## rock-salt LaSe (space group Fm-3m), (110) surface, 10.6 Å film
DFT (LDA) results
average DOS within approximately ±0.2 eV of the Fermi level: 0.727 states/eV per atom

## tetragonal AlCoCu (space group #107)
DFT-PBEsol results
remark: doubtful
average DOS within approximately ±0.2 eV of the Fermi level: 0.496 states/eV per atom